DFT results

a-Se₇₁Sb₂₉ by r²SCAN+rVV10 -> high-frequency dielectric constant 9.55, total static dielectric constant 24.3